Within r2SCAN molecular dynamics, one impact of a neutral 15 eV He atom on adsorbate-free W(100) (incident along the normal, on a line that passes 1.63 Å from W at the top and 1.06 Å from W 1.5 Å below the top, slab at 0 K) (remark: one trajectory, not a mean) is found to have a final kinetic energy of the remaining atoms after 240 fs of 3.72 eV, a change in potential energy ΔU at the end of the trajectory, t = 240 fs of 3.53 eV and a heat carried away to the surrounding material via damping during the entire 240 fs simulation of 1.84 eV.